r2SCAN meta-GGA predicts that Ca3InN3 (P63/m, no. 176) has a B/G ratio of 1.54, a vl of 6.26 km/s, a transverse wave speed cT of 3.69 km/s, an average sound velocity of 4.09 km/s, a ΘD of 472 K and a minimal lattice thermal conductivity (k_min) of 1.1 W/m-K. r2SCAN meta-GGA gives Al2Ga5Mg2 (P-1, no. 2) (remark: metallic, and in good metals electrons carry most of the heat) a B/G ratio of 2.47, a vl of 4.42 km/s, a transverse wave speed cT of 2.27 km/s, an average sound velocity of 2.54 km/s, a ΘD of 285 K and a minimal lattice thermal conductivity (k_min) of 0.71 W/m-K. r2SCAN meta-GGA gives CoIr2 (C2/m) (remark: metallic, and in good metals electrons carry most of the heat) a B/G ratio of 2.09, a vl of 5.20 km/s, a transverse wave speed cT of 2.81 km/s, an average sound velocity of 3.14 km/s, a ΘD of 395 K and a minimal lattice thermal conductivity (k_min) of 1.1 W/m-K. r2SCAN meta-GGA predicts that BGeTa4 (P4/mcc, no. 124) (remark: metallic, and in good metals electrons carry most of the heat) has a B/G ratio of 1.57, a vl of 5.39 km/s, a transverse wave speed cT of 3.16 km/s, an average sound velocity of 3.50 km/s, a ΘD of 422 K and a minimal lattice thermal conductivity (k_min) of 1.1 W/m-K. r2SCAN meta-GGA predicts that PtSbSc2 (Amm2, no. 38) (remark: metallic, and in good metals electrons carry most of the heat) has a B/G ratio of 2.12, a vl of 4.56 km/s, a transverse wave speed cT of 2.46 km/s, an average sound velocity of 2.74 km/s, a ΘD of 295 K and a minimal lattice thermal conductivity (k_min) of 0.69 W/m-K. r2SCAN meta-GGA predicts that CaFeNP (P4/nmm, no. 129) (remark: metallic, and in good metals electrons carry most of the heat) has a B/G ratio of 1.66, a vl of 7.50 km/s, a transverse wave speed cT of 4.33 km/s, an average sound velocity of 4.81 km/s, a ΘD of 602 K and a minimal lattice thermal conductivity (k_min) of 1.6 W/m-K. r2SCAN meta-GGA predicts that Zr6PdSb2 (P-62m) (remark: metallic, and in good metals electrons carry most of the heat) has a B/G ratio of 1.90, a vl of 5.24 km/s, a transverse wave speed cT of 2.92 km/s, an average sound velocity of 3.25 km/s, a ΘD of 345 K and a minimal lattice thermal conductivity (k_min) of 0.79 W/m-K. r2SCAN meta-GGA predicts that calcium magnesium tungstate (P21/c, no. 14) has a B/G ratio of 1.73, a vl of 6.94 km/s, a transverse wave speed cT of 3.97 km/s, an average sound velocity of 4.41 km/s, a ΘD of 580 K and a minimal lattice thermal conductivity (k_min) of 1.6 W/m-K. r2SCAN meta-GGA predicts that Ag5F2Se2 (C2/m, no. 12) (remark: metallic, and in good metals electrons carry most of the heat) has a B/G ratio of 5.03, a vl of 3.03 km/s, a transverse wave speed cT of 1.20 km/s, an average sound velocity of 1.36 km/s, a ΘD of 151 K and a minimal lattice thermal conductivity (k_min) of 0.42 W/m-K. r2SCAN meta-GGA predicts that CoLa2MgSn (P4/mmm, no. 123) (remark: metallic, and in good metals electrons carry most of the heat) has a B/G ratio of 1.78, a vl of 4.04 km/s, a transverse wave speed cT of 2.29 km/s, an average sound velocity of 2.55 km/s, a ΘD of 254 K and a minimal lattice thermal conductivity (k_min) of 0.54 W/m-K. r2SCAN meta-GGA predicts that La2MgSn9 (P4/mmm) (remark: metallic, and in good metals electrons carry most of the heat) has a B/G ratio of 3.86, a vl of 3.27 km/s, a transverse wave speed cT of 1.44 km/s, an average sound velocity of 1.62 km/s, a ΘD of 161 K and a minimal lattice thermal conductivity (k_min) of 0.38 W/m-K. r2SCAN meta-GGA gives Pt4Si3SnY2 (P-4m2, no. 115) (remark: metallic, and in good metals electrons carry most of the heat) a B/G ratio of 4.47, a vl of 4.27 km/s, a transverse wave speed cT of 1.77 km/s, an average sound velocity of 2.00 km/s, a ΘD of 227 K and a minimal lattice thermal conductivity (k_min) of 0.63 W/m-K.